Computed values

Compound; Case; Theory; Remark; Result
a-HfO₂ with an OH site density of 6.7 sites/nm²; "tetrakis(dimethylamido)hafnium adsorbed on a full inhibitor layer of dichlorodimethylsilane (bound by SiMe2Cl2 + H* → SiC2H6Cl* + HCl; 3.3 per nm²), 10 Pa gas pressure, 1.19 nm² cell"; transition-state theory on optB88-vdW//r2SCAN+rVV10; "not checked against measurements; one patch of a glass that a learned potential made; with estimated vibrations"; log10(equilibrium coverage) of the molecularly adsorbed species at 250 °C, as a fraction of sites and with reactions neglected -6.6
clean TiN(100); "Mo(CO)6 adsorbed on a full inhibitor layer of butylphosphonic acid (bound by BuPO3H2 → PC4H10O3* + ½ H2; 5.6 per nm²), less one molecule per cell,, 10 Pa gas pressure, 1.78 nm² cell"; transition-state theory on rev-vdW-DF2//r2SCAN+rVV10; "not checked against measurements; its electronic state is in doubt; with estimated vibrations"; log10(equilibrium coverage) of the molecularly adsorbed species at 250 °C, as a fraction of sites and with reactions neglected -9.0
clean (110) facet of Mo; "MoF6 adsorbed on a full inhibitor layer of ethanol (bound by EtOH → C2H5O* + ½ H2; 5.9 per nm²), 10 Pa gas pressure, 1.54 nm² cell"; transition-state theory on r2SCAN+rVV10; "not checked against measurements; the adsorbed precursor is ionized, so this holds only at about one per cell; with estimated vibrations"; log10(equilibrium coverage) of the molecularly adsorbed species at 400 °C, as a fraction of sites and with reactions neglected 0.0
clean (111) facet of Cu; bis(acetylacetonato)dicarbonylruthenium adsorbed, 10 Pa gas pressure, 1.48 nm² cell; transition-state theory on rev-vdW-DF2//r2SCAN+rVV10; "this method missed its lab check on desorption; the adsorbed molecule has a nearly broken bond"; log10(equilibrium coverage) of the molecularly adsorbed species at 250 °C, as a fraction of sites and with reactions neglected -3.8
a-Al₂O₃ with an OH site density of 7.2 sites/nm²; "MoO2Cl2 adsorbed on a full inhibitor layer of butylsilane (bound by SiH3(nBu) + H* → SiC4H11* + H2; 2.7 per nm²), 10 Pa gas pressure, 1.11 nm² cell"; transition-state theory on HSE06-D3(BJ)//r2SCAN+rVV10; "not checked against measurements; one patch of a glass that a learned potential made; the slab has a lower form; with estimated vibrations"; log10(equilibrium coverage) of the molecularly adsorbed species at 400 °C, as a fraction of sites and with reactions neglected -7.2
clean (0001) facet of Ru; "bis(cyclopentadienyl)dimethylhafnium adsorbed on a full inhibitor layer of 3-hexyne (bound by hexyne → C6H9* + ½ H2; 3.2 per nm²), less one molecule per cell,, 10 Pa gas pressure, 1.57 nm² cell"; transition-state theory on r2SCAN+rVV10; "not checked against measurements; with estimated vibrations"; log10(equilibrium coverage) of the molecularly adsorbed species at 250 °C, as a fraction of sites and with reactions neglected -9.0
a-SiO₂ with an OH site density of 4.1 sites/nm²; "HfCl4 adsorbed on a full inhibitor layer of (dimethylamino)dimethyl(3,3,3-trifluoropropyl)silane (bound by SiMe2(C2H4CF3)(NMe2) + H* → SiC5H10F3* + C2H7N; 2.1 per nm²), less one molecule per cell,, 10 Pa gas pressure, 1.45 nm² cell"; transition-state theory on HSE06-D3(BJ)//r2SCAN+rVV10; "not checked against measurements; one patch of a glass that a learned potential made; the slab has a lower form; with estimated vibrations"; log10(equilibrium coverage) of the molecularly adsorbed species at 250 °C, as a fraction of sites and with reactions neglected -4.0
H-terminated Si(110) (one H per top-layer Si atom); Si3H8 adsorbed, 10 Pa gas pressure, 1.25 nm² cell; transition-state theory on HSE06-D3(BJ)//r2SCAN+rVV10; not checked against measurements; log10(equilibrium coverage) of the molecularly adsorbed species at 250 °C, as a fraction of sites and with reactions neglected -8.1
bare Ir(111); "bis(ethylcyclopentadienyl)ruthenium adsorbed on a full inhibitor layer of aniline (bound by aniline → aniline*; 1.3 per nm²), 1.59 nm² cell, gas at 10 Pa"; transition-state theory on rev-vdW-DF2//r2SCAN+rVV10; "not checked against measurements; with estimated vibrations"; log10(equilibrium coverage) of the molecularly adsorbed species at 250 °C, as a fraction of sites and with reactions neglected -4.4
a-Si₃N₄ surface bearing 4.3 NH₂ groups and 4.3 NH groups per nm²; "bis(ethylcyclopentadienyl)ruthenium adsorbed on a full inhibitor layer of 1,2-ethanedithiol (bound by ethanedithiol + NH2* → C2H5S2* + NH3; 3.4 per nm²), less one molecule per cell,, 10 Pa gas pressure, 1.16 nm² cell"; transition-state theory on r2SCAN+rVV10; "not checked against measurements; one patch of a glass that a learned potential made; the reference layer relaxed to a lower form; the slab has a lower form; with estimated vibrations"; log10(equilibrium coverage) of the molecularly adsorbed species at 250 °C, as a fraction of sites and with reactions neglected -7.2
clean (111) facet of Pt; "tetrakis(dimethylamido)hafnium adsorbed on a full inhibitor layer of pyridine (bound by pyridine → C5H4N* + ½ H2; 4.2 per nm²), less one molecule per cell,, 10 Pa gas pressure, 1.67 nm² cell"; transition-state theory on rev-vdW-DF2//r2SCAN+rVV10; "not checked against measurements; with estimated vibrations"; log10(equilibrium coverage) of the molecularly adsorbed species at 250 °C, as a fraction of sites and with reactions neglected -9.6
clean (110) facet of W; "H2O adsorbed on a full inhibitor layer of butylamine (bound by BuNH2 → C4H10N* + ½ H2; 6.1 per nm²), 10 Pa gas pressure, 1.48 nm² cell"; transition-state theory on rev-vdW-DF2//r2SCAN+rVV10; r2SCAN+rVV10 missed its lab check on layers' densities and losses; log10(equilibrium coverage) of the molecularly adsorbed species at 250 °C, as a fraction of sites and with reactions neglected -8.0
amorphous MoO₃ surface bearing 4.1 OH groups per square nanometer, a model of the native oxide on Mo metal; "tetrakis(dimethylamido)hafnium adsorbed on a full inhibitor layer of 3-hexyne (bound by hexyne + H* → C6H11*; 2.7 per nm²), less one molecule per cell,, 10 Pa gas pressure, 1.46 nm² cell"; transition-state theory on optB88-vdW//r2SCAN+rVV10; "not checked against measurements; one patch of a glass that a learned potential made; with estimated vibrations"; log10(equilibrium coverage) of the molecularly adsorbed species at 250 °C, as a fraction of sites and with reactions neglected -2.5
hexagonal-phase La₂O₃(0001) hydroxylated to 10.0 OH groups/nm²; "HfCl4 adsorbed on a full inhibitor layer of butanethiol (bound by BuSH + OH* → C4H9S* + H2O; 5.8 per nm²), 10 Pa gas pressure, 1.20 nm² cell"; transition-state theory on HSE06-D3(BJ)//r2SCAN+rVV10; "not checked against measurements; the slab has a lower form; the surface has many forms, and lower ones may exist; with estimated vibrations"; log10(equilibrium coverage) of the molecularly adsorbed species at 250 °C, as a fraction of sites and with reactions neglected -9.4
wurtzite CoO(0001) with 5.7 bridging OH per nm² (a model of cobalt's native oxide); "tetrakis(dimethylamido)hafnium adsorbed on a full inhibitor layer of (dimethylamino)trimethylsilane (bound by SiMe3(NMe2) + H* → SiC3H9* + C2H7N; 2.8 per nm²), less one molecule per cell,, 1.40 nm² cell, gas at 10 Pa"; transition-state theory on rev-vdW-DF2//r2SCAN+rVV10; "not checked against measurements; this method nearly closes the oxide's gap; with estimated vibrations"; log10(equilibrium coverage) of the molecularly adsorbed species at 250 °C, as a fraction of sites and with reactions neglected -18.6
clean (0001) facet of Co; "H2O adsorbed on a full inhibitor layer of acetic acid (bound by AcOH → C2H3O2* + ½ H2; 6.8 per nm²), 10 Pa gas pressure, 1.47 nm² cell"; transition-state theory on r2SCAN+rVV10; this method missed its lab check on layers' densities and losses; log10(equilibrium coverage) of the molecularly adsorbed species at 250 °C, as a fraction of sites and with reactions neglected -6.6
hydroxyl-covered wurtzite ZnO(0001) (bridging OH coverage 5.6 nm⁻²); "bis(ethylcyclopentadienyl)ruthenium adsorbed on a full inhibitor layer of (dimethylamino)trimethylsilane (bound by SiMe3(NMe2) + H* → SiC3H9* + C2H7N; 2.8 per nm²), 10 Pa gas pressure, 1.44 nm² cell"; transition-state theory on HSE06-D3(BJ)//r2SCAN+rVV10; "not checked against measurements; the polar slab has an unscreened field; with estimated vibrations"; log10(equilibrium coverage) of the molecularly adsorbed species at 250 °C, as a fraction of sites and with reactions neglected -9.9
bare WC(0001), W termination; "tricarbonyl(trimethylenemethane)ruthenium adsorbed on a full inhibitor layer of (dimethylamino)trimethylsilane (bound by SiMe3(NMe2) → SiC4H12N* + CH3*; 1.1 per nm²), 10 Pa gas pressure, 0.88 nm² cell"; transition-state theory on rev-vdW-DF2//r2SCAN+rVV10; "not checked against measurements; with estimated vibrations"; log10(equilibrium coverage) of the molecularly adsorbed species at 250 °C, as a fraction of sites and with reactions neglected 0.0